Computed values

DFT (r2SCAN) gives a nanosheet of ScSe2 a valence band maximum below the vacuum level of 6.4 eV.

HISS gives Cr31Sb (I-4m2) a density of states within about 0.4 eV of the Fermi energy of 0.428 states/eV per atom.

DFT (PBEsol) gives Sc8C2N3(110) (C2/m) (thickness t = 16.6 Å) a density of states within about 0.2 eV of the Fermi energy of 0.684 states/eV per atom.

DFT (PBEsol) predicts that RhLiNaKH6 (F-43m) has an electron effective mass of 0.64 m_e.

GAM gives Mg_In (site 2 of 2) in In3Te4 (R-3m) (on 1 of 12 sublattice sites) (remark: doubtful: it includes the strain energy of another functional's geometry) a ΔE_sub of -0.4 eV.

DFT (PBEsol) gives Sn_i× in Bi2SnLa (P4/mmm) (32-atom host supercell, chemical potentials taken from the elemental phases) (remark: doubtful: the cell, or its vacuum, may be too small for this result) a formation energy of 1.8 eV.

DFT (r2SCAN) predicts that Co7Nb2(001) (C2/m) (thickness t = 17.5 Å) (remark: doubtful) has a density of states within about 0.2 eV of the Fermi energy of 0.986 states/eV per atom, a spin polarization near the Fermi level of -42.72 % and a max. atomic spin moment m_s of 1.804 μB.

r²SCAN+rVV10 predicts that N substituting for O in MoOCl3 (C2) (1 in 6) has a ΔE_sub of 2.8 eV.

DFT (r2SCAN) gives Bi substituting for Zr (site 2 of 2) in CaSc2Zr3N6 (P-1) (1 in 9) a ΔE_sub of 6.8 eV.

DFT (r2SCAN) predicts that Mg_i× in GaMg6O8 (Fm-3m) (supercell of 30 atoms) has a max. displacement of host atoms of 0.155 angstrom.

LDA (VWN) gives AlCr5 (Cmmm) (remark: doubtful: the moment doesn't fit the electron count, so bands are partly filled on this k-mesh) a calculated energy separation between the highest filled and lowest empty states of 0.000 eV.

DFT (PBEsol) predicts that GaCuZr4(101) (P4/mcc) (thickness t = 4.1 Å) has a density of states within about 0.2 eV of the Fermi energy of 1.275 states/eV per atom.

DFT (r2SCAN) predicts that N_C (next to 4 Ge) in Ge6Si5C3 (Cm) (on 1 of 6 sublattice sites) has an a-axis length of 25.60 angstrom, a lattice parameter b of 3.637 angstrom, a c lattice constant of 5.117 angstrom, a mean dopant-site bond length (CN = 4) of 2.088 angstrom and a relative variation of the volume per atom of 0.332 %.

DFT (r2SCAN) gives Cr_Ti× (site 1 of 2) in CrTi3N4 (Pmmm) (supercell of 32 atoms) a density of states within about 0.4 eV of the Fermi energy of 0.384 states/eV per atom, a spin polarization near the Fermi level of -1.26 %, a net spin magnetization integrated over the cell of 11.09 μB and a max. atomic spin moment m_s of 2.393 μB.

hybrid DFT (HSE06) gives Al substituting for Ga (site 1 of 2) in Mg3Ga2Si3N8 (P-4) (1 in 4) (remark: doubtful: it includes the strain energy of another functional's geometry) a ΔE_sub of -2.0 eV.

DFT (r2SCAN) predicts that Y4N3(100) (I4/mmm) (thickness t = 4.9 Å) has a work function of 2.4 eV.

DFT (r2SCAN) predicts that Hf_In (site 2 of 2) in monoclinic VInO4 (C2/m) (on 1 of 4 sublattice sites) has a calculated largest E_g near the Fermi energy of 2.833 eV and a calculated energy separation between the highest filled and lowest empty states of 0.000 eV.

In the lab, CaCl2 (hydrophilite, Pnnm) shows a formation enthalpy of -795.8 kJ/mol (298.15 K). mBEEF gives CaCl2 (P42/mnm) (remark: doubtful: it includes the strain energy of another functional's geometry) an E_form of -2.7 eV per atom.

hybrid DFT (HSE06) predicts that Co7Fe(11-20) (P-6m2) (thickness t = 6.1 Å) (remark: doubtful: the cells may differ in a second way, such as a distortion that only some of them made, so their differences needn't come from the stated change) has a density of states within about 0.2 eV of the Fermi energy of 0.192 states/eV per atom.

PBEsol+U gives Pt_V in V2Ca3O8 (C2/m) (on 1 of 8 sublattice sites) a calculated energy separation between the highest filled and lowest empty states of 0.439 eV.

Experimentally, Fe3Ga (Fm-3m) has an ordered moment of 2.18 μB (for Fe, 298 K, site D). hybrid DFT (HSE06) predicts that D019 Fe3Ga (P63/mmc) has a density of states within about 0.4 eV of the Fermi energy of 0.391 states/eV per atom, a spin polarization near the Fermi level of -44.31 % and a max. atomic spin moment m_s of 2.865 μB.

SevenNet-l3i5 (machine-learned potential) predicts that O_i× in GaNbMg14 (P-6m2) (32-atom host supercell, chemical potentials taken from the elemental phases) has a formation energy of -4.6 eV.

DFT (r2SCAN) gives Mo_Hf× in Mo4HfSc (F-43m) (24-atom host supercell, chemical potentials taken from the elemental phases) a formation energy of 1.1 eV.

DFT (r2SCAN) gives Fe2P2O7(010) (P21/c) (thickness t = 14.7 Å) a net magnetic moment μ of 0.7 μB/atom.

hybrid DFT (HSE06) gives MoNbN(100) (P4/nmm) (thickness t = 9.2 Å) a work function of 3.7 eV.

DFT (r2SCAN) gives V_Mo× (site 3 of 3) in Mo7Ti (R-3m) (supercell of 32 atoms) a density of states within about 0.4 eV of the Fermi energy of 0.651 states/eV per atom.

DFT (PBEsol) predicts that WTiTaZrC4 (Cm) has an E_form of -0.6 eV per atom.

DFT (PBEsol) predicts that GaCu3Ca2 (P63/mmc) has an average volume per atom of 17 Å^3/atom.

DFT (PBEsol) gives S_N (site 2 of 5) in TiZrHf3N5 (R3m) (on 1 of 20 sublattice sites) a ΔE_sub of 3.0 eV.

DFT (PBEsol) predicts that NiMnP (P4/nmm) has a bulk modulus B of 212 GPa.

PBEsol+DMFT predicts that Ta3Cr (Fm-3m) has a max. long-lived d moment (PM state) of 0.504 μB, a maximum instantaneous local moment of a d shell of 2.093 μB and a quasiparticle mass enhancement of 1.179.

r²SCAN+rVV10 predicts that Mn_Cr in alpha-Cr (on 1 of 32 sublattice sites) (remark: doubtful) has a spin polarization near the Fermi level of 21.50 %, a net spin magnetization integrated over the cell of 0.428 μB and a max. atomic spin moment m_s of 3.204 μB.